[transition-state theory with Eckart tunneling on r2SCAN-D4//ωB97X-D3(BJ)] the gas-phase silylation Al(N(CH3)2)3 + SiH4 → Al(N(CH3)2)2(SiH3) + HN(CH3)2 (remark: not checked against measurements): log10 k at 100 °C (high-pressure limit, k in cm³ molecule⁻¹ s⁻¹) = -24.0, log10 k at 200 °C (high-pressure limit, k in cm³ molecule⁻¹ s⁻¹) = -21.6, log10 k at 300 °C (high-pressure limit, k in cm³ molecule⁻¹ s⁻¹) = -20.0, log10 k at 400 °C (high-pressure limit, k in cm³ molecule⁻¹ s⁻¹) = -18.8
[transition-state theory with Eckart tunneling on PBE0-D3(BJ)//ωB97X-D3(BJ)] gas-phase protolysis Ru(CH3)Cp(CO)2 + HCl → RuCpCl(CO)2 + CH4 (remark: the same calculation in ωB97M-V missed its lab check on rates; one step's saddle wasn't found in DFT): log10 k at 100 °C (high-pressure limit, k in cm³ molecule⁻¹ s⁻¹) = -24.2, log10 k at 200 °C (high-pressure limit, k in cm³ molecule⁻¹ s⁻¹) = -21.9, log10 k at 300 °C (high-pressure limit, k in cm³ molecule⁻¹ s⁻¹) = -20.3, log10 k at 400 °C (high-pressure limit, k in cm³ molecule⁻¹ s⁻¹) = -19.2
[transition-state theory with Eckart tunneling on ωB97M-V//ωB97X-D3(BJ)] gas-phase reaction HfCpCl3 + cyclo[CH2SiH2CH2SiH2] → Hf(CH2SiH2CH2SiH2(cyclo[CHCHCHCHCH]))Cl3, second reactant: a molecular model of a carbosilane ring of two Si; surface modeled: a low-k organosilicate (remark: not checked against measurements; another of the model's groups binds in the highest saddle, which may lie too low): log10 k at 100 °C (high-pressure limit, k in cm³ molecule⁻¹ s⁻¹) = -46.5, log10 k at 200 °C (high-pressure limit, k in cm³ molecule⁻¹ s⁻¹) = -40.1, log10 k at 300 °C (high-pressure limit, k in cm³ molecule⁻¹ s⁻¹) = -35.9, log10 k at 400 °C (high-pressure limit, k in cm³ molecule⁻¹ s⁻¹) = -32.9
[transition-state theory with Eckart tunneling on PW6B95-D3(BJ)//ωB97X-D3(BJ)] gas-phase reaction Hf(CH3O)(MeCp)2(CH3) + Si(NH2)4 → Hf(NHSi(NH2)3)(CH3O)(MeCp)2 + CH4, second reactant: a molecular model of an amino group; surface modeled: silicon nitride (remark: not checked against measurements): log10 k at 100 °C (high-pressure limit, k in cm³ molecule⁻¹ s⁻¹) = -25.8, log10 k at 200 °C (high-pressure limit, k in cm³ molecule⁻¹ s⁻¹) = -23.9, log10 k at 300 °C (high-pressure limit, k in cm³ molecule⁻¹ s⁻¹) = -22.6, log10 k at 400 °C (high-pressure limit, k in cm³ molecule⁻¹ s⁻¹) = -21.6
[transition-state theory with Eckart tunneling on PW6B95-D3(BJ)//ωB97X-D3(BJ) (ωB97X-V for some structures)] gas-phase reaction MoOF4 + Si(CH3)(OSiH3)3 → MoO(CH3)F3 + SiF(OSiH3)3, second reactant: a molecular model of a methyl; surface modeled: a low-k organosilicate (remark: not checked against measurements; another of the model's groups binds in the highest saddle, which may lie too low): log10 k at 100 °C (high-pressure limit, k in cm³ molecule⁻¹ s⁻¹) = -37.1, log10 k at 200 °C (high-pressure limit, k in cm³ molecule⁻¹ s⁻¹) = -32.6, log10 k at 300 °C (high-pressure limit, k in cm³ molecule⁻¹ s⁻¹) = -29.7, log10 k at 400 °C (high-pressure limit, k in cm³ molecule⁻¹ s⁻¹) = -27.5
[transition-state theory with Eckart tunneling on PBE0-D3(BJ)//ωB97X-D3(BJ)] gas-phase reaction C6H5NH2 + Si(O)(OSiH3)2 → Si(OH)(OSiH3)2(NHC6H5), second reactant: a molecular model of a silanone, which is an Si=O; surface modeled: silica (remark: not checked against measurements; in ωB97M-V at 300 °C it's limited by collisions, so only an upper bound; overstated, as the saddle lies below the reactants): log10 k at 100 °C (high-pressure limit, k in cm³ molecule⁻¹ s⁻¹) = -9.5, log10 k at 200 °C (high-pressure limit, k in cm³ molecule⁻¹ s⁻¹) = -9.5, log10 k at 300 °C (high-pressure limit, k in cm³ molecule⁻¹ s⁻¹) = -9.4, log10 k at 400 °C (high-pressure limit, k in cm³ molecule⁻¹ s⁻¹) = -9.5
[transition-state theory with Eckart tunneling on PW6B95-D3(BJ)//ωB97X-D3(BJ)] gas-phase reaction CoCp(CO) + Si(NH2)4 → CoH(NHSi(NH2)3)Cp(CO), second reactant: a molecular model of an amino group; surface modeled: silicon nitride (remark: not checked against measurements; needs a change of spin, so may be far slower): log10 of the high-pressure-limit rate constant (cm³ molecule⁻¹ s⁻¹) for the singlet pathway at 100 °C = -30.1, log10 of the high-pressure-limit rate constant (cm³ molecule⁻¹ s⁻¹) for the singlet pathway at 200 °C = -27.2, log10 of the high-pressure-limit rate constant (cm³ molecule⁻¹ s⁻¹) for the singlet pathway at 300 °C = -25.2, log10 of the high-pressure-limit rate constant (cm³ molecule⁻¹ s⁻¹) for the singlet pathway at 400 °C = -23.8
[transition-state theory with Eckart tunneling on PBE0-D3(BJ)//ωB97X-D3(BJ)] gas-phase silylation RuCp2 + SiH4 → Ru(SiH3)Cp + CpH (remark: not checked against measurements; in ωB97M-V at 300 °C it's limited by the products' separation, so only an upper bound): log10 k at 100 °C (high-pressure limit, k in cm³ molecule⁻¹ s⁻¹) = -50.6, log10 k at 200 °C (high-pressure limit, k in cm³ molecule⁻¹ s⁻¹) = -41.0, log10 k at 300 °C (high-pressure limit, k in cm³ molecule⁻¹ s⁻¹) = -34.7, log10 k at 400 °C (high-pressure limit, k in cm³ molecule⁻¹ s⁻¹) = -30.4
[transition-state theory with Eckart tunneling on r2SCAN-D4//ωB97X-D3(BJ)] oxygen-transfer redox reaction Co(CO)3(g) + N2O(g) → CoO(CO)3(g) + N2(g) (remark: the same calculation in ωB97M-V missed its lab check on rates; spin-contaminated; needs a change of spin, so may be far slower): log10 k (100 °C, doublet channel, high-pressure limit, k in cm³ molecule⁻¹ s⁻¹) = -26.3, log10 k (200 °C, doublet channel, high-pressure limit, k in cm³ molecule⁻¹ s⁻¹) = -23.3, log10 k (300 °C, doublet channel, high-pressure limit, k in cm³ molecule⁻¹ s⁻¹) = -21.3, log10 k (400 °C, doublet channel, high-pressure limit, k in cm³ molecule⁻¹ s⁻¹) = -19.9
[transition-state theory with Eckart tunneling on ωB97M-V//ωB97X-D3(BJ)] the gas-phase reaction SiCl(CH3)3 + Si(OH)(OSiH3)3 → Si(OH)(CH3)3 + SiCl(OSiH3)3, second reactant: a molecular model of a lone silanol; surface modeled: silica (remark: not checked against measurements; a lower saddle may exist): log10 k at 100 °C (high-pressure limit, k in cm³ molecule⁻¹ s⁻¹) = -30.7, log10 k at 200 °C (high-pressure limit, k in cm³ molecule⁻¹ s⁻¹) = -27.9, log10 k at 300 °C (high-pressure limit, k in cm³ molecule⁻¹ s⁻¹) = -26.0, log10 k at 400 °C (high-pressure limit, k in cm³ molecule⁻¹ s⁻¹) = -24.6
[transition-state theory with Eckart tunneling on CCSD(T)//ωB97X-D3(BJ)] the gas-phase abstraction TaCl5 + CH3 → TaCl4 + CH3Cl (remark: not checked against measurements; strong spin-orbit coupling is left out; its basis overbinds saddles with such heavy atoms, so the barrier is probably too low): log10 k at 100 °C (high-pressure limit, k in cm³ molecule⁻¹ s⁻¹) = -19.3, log10 k at 200 °C (high-pressure limit, k in cm³ molecule⁻¹ s⁻¹) = -17.9, log10 k at 300 °C (high-pressure limit, k in cm³ molecule⁻¹ s⁻¹) = -16.9, log10 k at 400 °C (high-pressure limit, k in cm³ molecule⁻¹ s⁻¹) = -16.2
[transition-state theory with Eckart tunneling on r2SCAN-D4//ωB97X-D3(BJ)] metathesis reaction GeCl4 + Al(CH3)3 → GeCl3CH3 + Al(CH3)2Cl in the gas phase (remark: not checked against measurements): log10 k at 100 °C (high-pressure limit, k in cm³ molecule⁻¹ s⁻¹) = -21.3, log10 k at 200 °C (high-pressure limit, k in cm³ molecule⁻¹ s⁻¹) = -19.9, log10 k at 300 °C (high-pressure limit, k in cm³ molecule⁻¹ s⁻¹) = -19.0, log10 k at 400 °C (high-pressure limit, k in cm³ molecule⁻¹ s⁻¹) = -18.4
[transition-state theory with Eckart tunneling on CCSD(T)//ωB97X-D3(BJ)] metathesis reaction MoO2Br2 + SiH2Cl2 → MoH(O)2Br + SiHBrCl2 in the gas phase (remark: not checked against measurements; its basis overbinds saddles with such heavy atoms, so the barrier is probably too low): log10 k at 100 °C (high-pressure limit, k in cm³ molecule⁻¹ s⁻¹) = -30.0, log10 k at 200 °C (high-pressure limit, k in cm³ molecule⁻¹ s⁻¹) = -26.9, log10 k at 300 °C (high-pressure limit, k in cm³ molecule⁻¹ s⁻¹) = -24.9, log10 k at 400 °C (high-pressure limit, k in cm³ molecule⁻¹ s⁻¹) = -23.4
[transition-state theory with Eckart tunneling on r2SCAN-D4//ωB97X-D3(BJ)] gas-phase reaction CH3C(O)OH + cyclo[OSiH2OSiH2] → CH3C(O)OSiH2OSiH2OH, second reactant: a molecular model of a siloxane ring of two Si; surface modeled: silica (remark: not checked against measurements; overstated, as the saddle lies below the reactants): log10 k at 100 °C (high-pressure limit, k in cm³ molecule⁻¹ s⁻¹) = -9.8, log10 k at 200 °C (high-pressure limit, k in cm³ molecule⁻¹ s⁻¹) = -10.7, log10 k at 300 °C (high-pressure limit, k in cm³ molecule⁻¹ s⁻¹) = -11.3, log10 k at 400 °C (high-pressure limit, k in cm³ molecule⁻¹ s⁻¹) = -11.8
[transition-state theory with Eckart tunneling on PW6B95-D3(BJ)//ωB97X-D3(BJ)] gas-phase reaction HfCp2Cl2 + SiH3OSiOSiH3 → Hf(SiCl(OSiH3)2)Cp2Cl, second reactant: a molecular model of a twofold Si, which is a silylene; surface modeled: silica (remark: not checked against measurements; overstated, as the saddle lies below the reactants): log10 k at 100 °C (high-pressure limit, k in cm³ molecule⁻¹ s⁻¹) = -12.5, log10 k at 200 °C (high-pressure limit, k in cm³ molecule⁻¹ s⁻¹) = -13.3, log10 k at 300 °C (high-pressure limit, k in cm³ molecule⁻¹ s⁻¹) = -13.8, log10 k at 400 °C (high-pressure limit, k in cm³ molecule⁻¹ s⁻¹) = -14.2
[transition-state theory with Eckart tunneling on PW6B95-D3(BJ)//ωB97X-D3(BJ)] gas-phase oxidative addition Rh(C2H4)2(acac) + NH3 → RhH(C2H4)2(acac)(NH2), acac: acetylacetonate (remark: the same calculation in ωB97M-V missed its lab check on rates; may be far slower at low pressure): log10 k at 100 °C (high-pressure limit, k in cm³ molecule⁻¹ s⁻¹) = -37.0, log10 k at 200 °C (high-pressure limit, k in cm³ molecule⁻¹ s⁻¹) = -31.9, log10 k at 300 °C (high-pressure limit, k in cm³ molecule⁻¹ s⁻¹) = -28.6, log10 k at 400 °C (high-pressure limit, k in cm³ molecule⁻¹ s⁻¹) = -26.2